{"formula": "orthorhombic Fe4RuPd", "sg": "Cmmm, #65", "case": "periodic 1/1 multilayer", "xc": "PBE", "magnetic moment [μB per atom]": 1.88}
{"formula": "NiClBr", "case": "two-dimensional crystal, parallel bilayer, Cl-on-Ni stacking", "xc": "PBE+D3(BJ)", "remark": "doubtful", "magnetic moment [μB per atom]": 0.00}
{"formula": "VTaO4", "sg": "I-4m2", "xc": "PBEsol", "magnetic moment [μB per atom]": 0.32}
{"formula": "tetragonal PtNiFe6", "sg": "P4/mmm, #123", "case": "periodic 2/2 multilayer", "xc": "PBEsol", "magnetic moment [μB per atom]": 2.12}
{"formula": "2H-MnBaO3", "sg": "P63/mmc, #194", "xc": "LDA", "remark": "not the ground state", "magnetic moment [μB per atom]": 0.59}
{"formula": "rhombohedral Ni2Pd2Co", "sg": "R3m, #160", "xc": "PBE", "magnetic moment [μB per atom]": 0.75}
{"formula": "orthorhombic Ni2PtCoFe2Pd2", "sg": "Pmmm, #47", "case": "periodic 2/2 multilayer", "xc": "PBE", "magnetic moment [μB per atom]": 1.28}
{"formula": "trigonal FeMnPb4Se4Te2", "sg": "P3m1, #156", "case": "periodic 2/2 multilayer", "xc": "PBEsol", "magnetic moment [μB per atom]": 0.73}